Calculated properties

aluminum titanate (Pnnm), +3% equibiaxial strain in (010) by PBEsol -> calculated band gap 3.60 eV